Benchmark for BaPuO3 (Pm-3m)

Lattice constant a: calculated: DFT (PBEsol) 4.349 Å | measured: 4.384 Å (cubic perovskite, X-ray powder diffraction)
Density: calculated: r2SCAN+U 8.28 g/cm³; DFT (r2SCAN) 8.41 g/cm³; DFT (PBEsol) 8.67 g/cm³; r2SCAN+rVV10 8.5 g/cm³ | measured: 8.52 g/cm³ (cubic)